When In2Al3As4Sb (Imm2) (on the lattice of Ga2Al3As4Sb) is calculated with TASK, the mean electron mass is 0.26 m_e.